First-principles data

Pb3 Y5 (space group No. 193) by r²SCAN => atomic volume 29.4 A^3/atom